Calculated properties

compound  case  functional  remark  result
B at the Rh/β-Si₃N₄ coincidence phase boundary, (111) plane of Rh against (0001) plane of β-Si₃N₄  solute coverage 1 atom per 1.56 nm², 25:3 coincidence cell, 30° rotation, Si₃N₄ strained 2% and 2%  r²SCAN  this method missed its lab check; an idealized interface, with no sites tried inside the Si3N4; the fracture surfaces are metastable; the host has moments that may be an artifact; includes a transfer of charge that parted faces wouldn't have  Rice-Wang strengthening energy per solute atom (positive = strengthening, negative = embrittling), solute remaining on the Si₃N₄ surface 0.68 eV; change in interfacial work of separation ΔW_sep per area, solute on the Si₃N₄ side after fracture 0.07 J m-2
In impurity in the Σ5 (001) twist GB of fcc Rh  1 solute atom per 0.72 nm²  RPBE  only its sign in r2SCAN was checked against measurements  change in Griffith work of interfacial separation per solute atom (Rice-Wang, negative if embrittling), solute at the energetically preferred site on either fracture surface -0.70 eV
S-doped Au Σ5 (210)[001] symmetric tilt grain boundary (fcc)  1 solute atom per 0.76 nm²  RPBE  only its sign in r2SCAN was checked against measurements  change in Griffith work of interfacial separation per solute atom (Rice-Wang, negative if embrittling), solute at the energetically preferred site on either fracture surface -1.31 eV
Bi at the Cu(111)/Al-terminated wurtzite AlN(0001) coincidence interface  solute coverage 1 atom per 0.72 nm², 13:9 coincidence cell, 13.9° rotation, AlN strained -2.2% and -2.2%  PBEsol  the same calculation in r2SCAN missed its lab check; an idealized interface, with no sites tried inside the AlN; the conductor would break within itself first  Rice-Wang change in work of separation per solute atom, solute on the Cu fracture surface (negative if embrittling) -1.85 eV
Y at the Σ9 (221)[1-10] symmetric tilt grain boundary in fcc Cu  one solute atom per 0.77 nm²  r²SCAN  only its sign was checked against measurements  change in Griffith work of interfacial separation per solute atom (Rice-Wang, negative if embrittling), solute at the energetically preferred site on either fracture surface -0.64 eV; work of separation with solute minus that without, per area (solute at the most stable site of either fracture surface) -0.13 J m-2
Mn replacing Ti at the bcc Ta(110)/C54 TiSi₂(001) coincidence interface  interfacial solute concentration 1 atom per 1.18 nm², surface meshes matched 6:15, azimuthal rotation 10.7°, epitaxial strains in Ta of 1.6% and 0.2%, Miller indices for a < b < c  PBEsol  the same calculation in r2SCAN missed its lab check; an idealized interface, with no sites tried inside the Ta; the conductor would break within itself first  Rice-Wang change in work of separation per solute atom, solute on the Ta fracture surface (negative if embrittling) 2.35 eV
V segregated to the coincidence interface between Mo(110) and body-centered cubic Ta(110)  area per solute 0.63 nm², surface cell ratio 9:8, relative rotation 19.5°, residual Ta strain 1.1% / 1.1%  PBEsol  the same calculation in r2SCAN missed its lab check; an idealized interface, with no sites tried inside the Ta; an atom of the conductor has entered the other material  Rice-Wang change in work of separation per solute atom, solute on the Mo fracture surface (negative if embrittling) -0.05 eV
interstitial B at the (011) twin boundary in C54 TiSi2  one solute atom per 1.13 nm², with a the shortest axis and c the longest  RPBE  not checked against measurements; the fracture surfaces are metastable; may depend strongly on the coverage  change in Griffith work of interfacial separation per solute atom (Rice-Wang, negative if embrittling), solute at the energetically preferred site on either fracture surface -1.03 eV
germanium impurity at the (11-24)[1-100] symmetric tilt boundary in hexagonal close-packed ruthenium  1 solute atom per 0.65 nm²  r²SCAN  only its sign was checked against measurements; the host has moments that may be an artifact  change in Griffith work of interfacial separation per solute atom (Rice-Wang, negative if embrittling), solute at the energetically preferred site on either fracture surface -1.57 eV; work of separation with solute minus that without, per area (solute at the most stable site of either fracture surface) -0.39 J m-2
Al in place of Si at the Σ3 (112)[1-10] symmetric tilt boundary of CaF2-structure CoSi₂  1 solute atom per 1.04 nm²  PBEsol  not checked against measurements; the fracture surfaces are metastable  change in Griffith work of interfacial separation per solute atom (Rice-Wang, negative if embrittling), solute at the energetically preferred site on either fracture surface -0.03 eV
Co substituting for Cu at the coincidence interface of Al-terminated θ-CuAl2(001) with O-terminated α-quartz SiO2(0001)  one solute atom per 1.08 nm², matched at 3:5 surface cells, rotated by 15°, SiO2 strained by 3.5% and -0.4%  PBEsol  the same calculation in r2SCAN missed its lab check; an idealized interface, with no sites tried inside the SiO2; the partner has distorted; the conductor would break within itself first; the fracture surfaces are metastable; the bare oxygen-rich face may have a lower form  Rice-Wang strengthening energy per solute atom (positive = strengthening, negative = embrittling), solute remaining on the CuAl₂ surface 0.22 eV
Ti at the Ir(111)/TiN(111) coincidence interface with N-terminated TiN  solute coverage 1 atom per 1.02 nm², 16:13 coincidence cell, 13.9° rotation, TiN strained 0.8% and 0.8%  r²SCAN  this method missed its lab check; an idealized interface, with no sites tried inside the TiN  Rice-Wang strengthening energy per solute atom (positive = strengthening, negative = embrittling), solute remaining on the TiN surface 0.65 eV; change in interfacial work of separation ΔW_sep per area, solute on the TiN side after fracture 0.10 J m-2
C on the Si site at the coincidence interface between tetragonal WSi₂(110) and Ta-terminated TaN(0001) in the WC structure  solute coverage 1 atom per 0.71 nm², 4:9 coincidence cell, 0.2° rotation, TaN strained 3.1% and 2.3%  r²SCAN  this method missed its lab check; an idealized interface, with no sites tried inside the TaN; the host has moments that may be an artifact; the conductor would break within itself first  Rice-Wang strengthening energy per solute atom (positive = strengthening, negative = embrittling), solute remaining on the WSi₂ surface 0.85 eV; change in interfacial work of separation ΔW_sep per area, solute on the WSi₂ side after fracture 0.19 J m-2
In substituting on the Al site at the (211) twin interface in the θ phase CuAl₂  1 solute atom per 0.74 nm²  RPBE  not checked against measurements  effect of solute on work of separation, per solute atom, Rice-Wang (positive = cohesion-enhancing, negative = embrittling), without solute rearrangement to other surface sites -0.35 eV
Si substituting for Ir at the Σ3 (111)[1-10] symmetric tilt grain boundary in CsCl-type IrAl  one solute atom per 0.62 nm²  PBEsol  not checked against measurements; the fracture surfaces are metastable  effect of solute on work of separation, per solute atom, Rice-Wang (positive = cohesion-enhancing, negative = embrittling), without solute rearrangement to other surface sites -1.42 eV
Zr-doped Al Σ5 (310)[001] symmetric tilt grain boundary (fcc)  1 solute atom per 1.01 nm²  RPBE  only its sign in r2SCAN was checked against measurements; may depend on the cell's size  change in Griffith work of interfacial separation per solute atom (Rice-Wang, negative if embrittling), solute at the energetically preferred site on either fracture surface 0.65 eV
Mg substituting for Al at the Σ11 (113)[1-10] symmetric tilt grain boundary in L12 Al3Sc  one solute atom per 1.11 nm²  r²SCAN  not checked against measurements  effect of solute on work of separation, per solute atom, Rice-Wang (positive = cohesion-enhancing, negative = embrittling), without solute rearrangement to other surface sites 0.39 eV; Δ(2γ_int), solute left at its as-cleaved site 0.06 J m-2; surface binding energy of the solute with respect to a substitutional site in bulk Al₃Sc, solute left in place on cleavage, negative for binding 0.23 eV
Ag at the coincidence interface of Mo(110) with Ru(0001)  one solute atom per 1.05 nm², matched at 15:16 surface cells, rotated by 24.7°, Ru strained by 3% and 0.9%  RPBE  the same calculation in r2SCAN missed its lab check; an idealized interface, with no sites tried inside the Ru  Rice-Wang change in work of separation per solute atom, solute on the Ru fracture surface (negative if embrittling) -1.36 eV
Co substituting for Cu at the Al-terminated θ-CuAl₂(001)/bilayer graphene coincidence interface  solute coverage of one atom per 1.08 nm², surface unit cells matched 3:20, relative rotation 15°, 3.5% and -0.4% strain on graphene  rev-vdW-DF2  the same calculation in r2SCAN missed its lab check; an idealized interface, with no sites tried inside the graphene  Rice-Wang strengthening energy per solute atom (positive = strengthening, negative = embrittling), solute remaining on the CuAl₂ surface -0.03 eV
Sn impurity in the Σ5 (001) twist GB of fcc Ir  1 solute atom per 0.74 nm²  r²SCAN  only its sign was checked against measurements  change in Griffith work of interfacial separation per solute atom (Rice-Wang, negative if embrittling), solute at the energetically preferred site on either fracture surface -2.09 eV; work of separation with solute minus that without, per area (solute at the most stable site of either fracture surface) -0.45 J m-2
Y at the coincidence interface of Mo(001) with TiN(001)  one solute atom per 0.79 nm², matched at 8:9 surface cells, rotated by 45°, TiN strained by -0.7% and -0.7%  RPBE  the same calculation in r2SCAN missed its lab check; an idealized interface, with no sites tried inside the TiN  Rice-Wang strengthening energy per solute atom (positive = strengthening, negative = embrittling), solute remaining on the TiN surface 2.62 eV
Mn_Cu at the Al-terminated θ-CuAl₂(001)/Ta-terminated WC-type TaN(0001) coincidence interface  solute coverage 1 atom per 1.08 nm², 3:15 coincidence cell, 15° rotation, TaN strained 0.1% and -3.7%  RPBE  the same calculation in r2SCAN missed its lab check; an idealized interface, with no sites tried inside the TaN; may depend strongly on the coverage; the conductor would break within itself first; the fracture surfaces are metastable  Rice-Wang strengthening energy per solute atom (positive = strengthening, negative = embrittling), solute remaining on the CuAl₂ surface -0.31 eV
interstitial B at the coincidence interface of B20 CoSi(001) with Ta-terminated WC-type TaN(0001)  solute coverage 1 atom per 1.54 nm², 8:21 coincidence cell, 0° rotation, TaN strained -0.5% and -1.5%  r²SCAN  this method missed its lab check; an idealized interface, with no sites tried inside the TaN; r2SCAN probably overstates its magnetism; the host has moments that may be an artifact; the interface was relaxed in a higher electronic state; the conductor would break within itself first  Rice-Wang strengthening energy per solute atom (positive = strengthening, negative = embrittling), solute remaining on the TaN surface -0.09 eV; change in interfacial work of separation ΔW_sep per area, solute on the TaN side after fracture -0.01 J m-2
Cu substituting for Mo at the coincidence interface of tetragonal MoSi₂(110) with Ti(0001)  area per solute 0.71 nm², surface cell ratio 4:9, relative rotation 0.1°, residual Ti strain 2.8% / 2.5%  PBEsol  the same calculation in r2SCAN missed its lab check; an idealized interface, with no sites tried inside the Ti; the conductor would break within itself first  Rice-Wang change in work of separation per solute atom, solute on the Ti fracture surface (negative if embrittling) 1.08 eV